| Compound | Space group | Case | Method | Remark | Result |
|---|---|---|---|---|---|
| Ta3Ru | Pm-3n, cubic | - | HISS | - | density of states within about 0.4 eV of the Fermi energy 0.444 states/eV per atom |
| NiAl2O4 | I41/amd | Ti substituting for Ni, 1 in 4 | r2SCAN | doubtful: it includes the strain energy of another functional's geometry | substitution energy E_sub -4.45 eV |
| SnGeSe4 | P-42c | neutral Sn-on-Ge antisite, 24-atom cell, from the pure elements | SevenNet-0+D3(BJ) (machine-learned potential) | doubtful: it relaxed to a cell whose proportions differ from the given one's by over 8% | E_form -0.11 eV |
| (001) Au5Cu2 surface | C2/c, monoclinic | 10.8 Å film | PBEsol | doubtful: the cells may differ in a second way, such as a distortion that only some of them made, so their differences needn't come from the stated change | vacuum work function 5.07 eV |
| SnPt4S10 | P-1 | Fe substituting for Pt (site 2 of 2), 1 in 8 | r2SCAN | - | total spin moment m_s of the cell 2 μ_B; largest single-site spin moment (m_max) 2.163 μ_B |
| Sc5CuS8 | F-43m, cubic | neutral Cu-on-S antisite (next to 1 Cu and 3 Sc), 28-atom cell, from the pure elements | r²SCAN+D3(BJ) | - | E_form 4.99 eV |
| BaSrMgIn | F-43m | - | r²SCAN+D3(BJ) | - | formation enthalpy -0.31 eV/atom |
| (001) GaAlP2 surface | P2_1/m, monoclinic | 19.3 Å film | HSE06 | - | surface energy σ 0.43 J/m2 |
| PbSn2SSe2 | I4/mmm, tetragonal | - | PET-OMat-S (machine-learned potential) | - | minimum optical phonon frequency ω_min at the Γ point (imaginary modes negative) -46.25 cm^-1 |
| WSnS2Te2 | P1, triclinic | Se dopant on a S site (site 1 of 4), 1 in 8 | optPBE-vdW | - | density of states within about 0.4 eV of the Fermi energy 0.410 states/eV per atom |
| Co3CuAl4 | P2/m, monoclinic | - | r2SCAN | - | density of states within about 0.4 eV of the Fermi energy 0.472 states/eV per atom |
| Hf2NbGe | P4/mmm, tetragonal | neutral Ge-on-Hf antisite, 32-atom cell, from the pure elements | MACE-MPA-0 (machine-learned potential) | - | E_form 0.48 eV |
| L12 YPd3 | Pm-3m, cubic | neutral Y vacancy, 32-atom cell | r2SCAN | - | mean outward NN displacement Δr around the defect -0.066 Å; maximum atomic displacement in the host lattice 0.066 Å |
| Ag5Zn2Ga4 | P-1, triclinic | neutral Ag vacancy (site 2 of 3), 33-atom cell, from the pure elements | PBEsol | - | E_form 0.61 eV |
| silver gallium oxide (AgGaO2) | Pna2_1, orthorhombic | (100) surface plane, 13.6 Å film | PBEsol | - | E_vac − E_CBM 5.50 eV |
| VPt2Se4Te2 | C2/m | Bi substituting for Te, 1 in 6 | rVV10 | - | substitution energy E_sub 0.06 eV |
| Sr3InO | P6_3/mmc, hexagonal | - | WC | doubtful: it includes the strain energy of another functional's geometry | formation enthalpy -1.44 eV/atom |
| (110) gallium-III surface | I4/mmm, tetragonal | 14.0 Å film | r2SCAN | - | mean nearest-neighbour (NN) spacing 2.807 Å; vertical distance between the film's topmost and bottommost nuclei 12.00 Å; shortest interatomic distance 2.781 Å |
| Bi3AsTe3 | P2_1/m, monoclinic | - | MVS | - | computed energy band gap 0.58 eV |
| Ca3MnNiO6 | R-3c, rhombohedral | - | BEEF-vdW | not the ground state | computed widest gap in the density of states around E_F 1.169 eV; computed E_LUMO − E_HOMO 1.169 eV |
| NaAlSe2 | I-42d, tetragonal | - | r2SCAN | - | formation enthalpy -1.23 eV/atom |
| La2RhPdGe4 | Pm | neutral La vacancy (next to 10 Ge, 4 Pd and 1 Rh), 32-atom cell, from the pure elements | PBEsol | - | E_form 4.73 eV |
| Ru3Co2Cu | Amm2, orthorhombic | - | PBEsol | - | total magnetic moment per atom 0.46 μ_B/atom |
| PdCo2NiGe2 | P3m1, trigonal | - | PBEsol+SOC | - | density of states within about 0.2 eV of the Fermi energy 0.719 states/eV per atom; largest single-site spin moment (m_max) 0.203 μ_B; maximum absolute local orbital moment 0.013 μ_B |
| HfS2Cl2 | C2/m, monoclinic | - | r2SCAN | doubtful | m_e* 1.21 m_0 |
| PtPd4Cu4 | I4/mmm, tetragonal | - | EAM (force field) | - | minimum optical phonon frequency ω_min at the Γ point (imaginary modes negative) 102.8 cm^-1 |
| Au2Al | - | (001)-oriented film, about 11 Å thick, with Ag for the outermost Au | WC | - | vacuum work function 4.05 eV |
| (110) FePt2Au surface | P4/mmm, tetragonal | 5.9 Å film | LDA | - | computed energy band gap 0.00 eV |
| Ag4SnSb | P4/mmm | (110) surface, 10.5 Å film | LDA | - | vacuum work function 4.72 eV |
| (001) Sr2SiF8 surface | C2/m, monoclinic | 13.1 Å film | sX-LDA | - | computed energy band gap 7.75 eV |
| (11-20) TlMnAsI6 surface | P312, trigonal | 7.3 Å film | GAM | - | largest single-site spin moment (m_max) 4.373 μ_B |
| (101) Ir3Ge surface | I4/mcm, tetragonal | 6.6 Å film | TM | doubtful: it includes the strain energy of another functional's geometry | surface energy σ 2.47 J/m2 |